PdGaAl₄ in I4₁/amd, tetragonal by r2SCAN → average Bader volume of Pd 36.0 Å³, average Bader volume of Ga 30.9 Å³, average Bader volume of Al 9.6 Å³